Simulation summary

Formula  Space group  Theory  Remark  Mixing enthalpy with respect to I4/mcm W2Al and I4/mcm W2C [meV atom⁻¹]
W8AlC3  P422  hybrid DFT (HSE06)  doubtful: the cell and its end members may not have kept one structure  80.71